| crystal | space group | case | functional | computed energy gap [eV] |
|---|---|---|---|---|
| InAl4N2P3 | R3m | - | r2SCAN+rVV10 | 0.18 |
| tellurium disulfide | P-3m1, #164 | +3% biaxial strain in the (0001) plane, other dimensions held | rev-vdW-DF2 | 0.00 |
| AlAs3Ga3P | Pmm2, #25 | - | HSE06 hybrid DFT | 1.80 |
| Nb2Sb3Ta | Imm2, #44 | - | HSE06 hybrid DFT | 0.00 |